In2GaP2As in P-3m1 by r2SCAN => density of states within about 0.2 eV of the Fermi level 0.458 states/eV per atom
TiNi8 in I4/mmm, (100) surface, 7.4 Å film by HSE06 => work function 4.3 eV
intermetallic ZrIr2 in Fd-3m by LDA => density of states within about 0.4 eV of the Fermi level 0.984 states/eV per atom
intermetallic V3Al in P4/mmm, (110) facet, 10.8 Å film by r2SCAN => work function 4.8 eV
Pt2Pd2Ni5 in C2/m by PBEsol => lowest optical phonon at the zone centre (negative if imaginary) 104.5 cm⁻¹
BaNiGe in Pnma, (100) surface, 11.7 Å film by r2SCAN+SOC => work function 2.7 eV
Ni (nickel), (111) facet, 12.0 Å film by r2SCAN => work function 4.9 eV; vs measured: work function 5.42 eV ((111) face, photoemission)
SrTeF6 in C2/m, (010) facet, 9.5 Å film by HSE06 => computed smallest direct gap 4.467 eV
intermetallic NiCo3Al2 in P4/mmm by r2SCAN (remark: doubtful) => density of states within about 0.4 eV of the Fermi level 0.653 states/eV per atom, spin polarisation near the Fermi level -56.54 %, largest spin moment on one atom 1.424 μB
Ca4MgGa3 in P4/mmm, Hg substituting for Ga (site 1 of 3), 1 in 12 by r2SCAN-L (remark: doubtful: it includes the strain energy of another functional's geometry) => substitution energy 0.0 eV
Fe13Ge3 in Pm-3m, Cr substituting for Fe (site 2 of 4), 1 in 26 by PBEsol (remark: doubtful) => density of states within about 0.4 eV of the Fermi level 0.921 states/eV per atom, spin polarisation near the Fermi level 0.84 %, net spin moment of the cell 43.36 μB, largest spin moment on one atom 2.556 μB
Au2In3, (0001) film, about 13 Å thick, with Cu for the outermost In by GAM => density of states within about 0.2 eV of the Fermi level 0.334 states/eV per atom
Mg4Ag5Sn in P4/mmm, (110) surface, 4.8 Å film by r2SCAN => mean distance to the nearest neighbour 2.793 Å, distance between the film's outermost nuclei 3.097 Å, shortest distance between two atoms 2.754 Å
Mg2Cd2S3Se in Cm, (010) facet, 4.1 Å film by HSE06 => ionization energy 6.9 eV
cesium vanadium sulfide (CsVS3), (100) thin film, about 10 Å thick (on the ordered crystal's own axes), with O for the outermost S by r2SCAN (remark: doubtful) => ionization energy 3.7 eV
intermetallic Nb5VCr2 in C2 by PBEsol => density 8.341 g/cm³, mean distance to the nearest neighbour 2.614 Å, lattice constant a 5.385 Å, lattice constant b 8.863 Å, lattice constant c 5.509 Å, β of the conventional cell 110.3 °
TaIrSi in Pnma, Sb substituting for Si, 1 in 8 by PBEsol => substitution energy 2.9 eV
MoO2Cl2 (dichlorodioxomolybdenum(VI)) in Cc by HISS => computed band gap 3.6 eV
intermetallic Ca5Ag4Zn, (101) thin film, about 7 Å thick ({510} on the underlying cubic axes), with Au for the outermost Ag by rev-vdW-DF2 => work function 3.4 eV
BaTeSe2 in P4mm, Y substitutional on Ba, 1 in 8 by MACE-MPA-0 (machine-learned potential) => substitution energy 0.8 eV
Ag4TeS5 in I4/m by LAK => formation energy -0.1 eV per atom
intermetallic Co3CuAl2 in P3m1, (11-20) facet, 6.5 Å film by PBEsol => mean distance to the nearest neighbour 2.373 Å, distance between the film's outermost nuclei 5.704 Å, shortest distance between two atoms 2.293 Å
intermetallic CuAl4 in R-3m, (10-11) facet, 9.7 Å film by OFR2 => density of states within about 0.2 eV of the Fermi level 0.361 states/eV per atom
CoSn2 (cobalt distannide) in I4/mcm, Sb substitutional on Sn, 1 in 16 by r2SCAN => lattice constant a 6.298 Å, lattice constant c 5.457 Å, mean distance from the doped site to its 15 nearest neighbours 3.140 Å, change in volume per atom 0.145 %
scandium tin nitride (Sc2SnN) in R-3m, (11-20) facet, 8.2 Å film by PBEsol => surface energy 1.6 J/m²
rhodium nickel germanide (Rh4Ni3Ge) in I4/mmm, (100) facet, 7.6 Å film by PBEsol => work function 5.0 eV
InGa2PAs2 in P3m1, C substitutional on P (site 2 of 2), 1 in 8 by PBEsol (remark: doubtful) => net spin moment of the cell 0.384 μB, largest spin moment on one atom 0.023 μB
barium vanadium oxide (Ba2V3O9) in P21, Hf substitutional on vanadium (site 3 of 3), 1 in 6 by r2SCAN+rVV10 (remark: doubtful: differences from other cells or methods may come from unequal k-meshes, smearings or other settings) => largest spin moment on one atom 0.830 μB
Sc3SiN in P4/mbm, (100) facet, 6.0 Å film by BEEF-vdW => density of states within about 0.2 eV of the Fermi level 1.217 states/eV per atom
iridium indium selenide (Ir4InSe8) in I-4m2 by r2SCAN-L => density of states within about 0.4 eV of the Fermi level 0.531 states/eV per atom
Ti2SnS2SeTe3 in P1 by MS-B86bl => density of states within about 0.4 eV of the Fermi level 0.414 states/eV per atom
intermetallic WMoAl10 in P312 by r2SCAN => lattice constant a 4.868 Å, lattice constant c 8.820 Å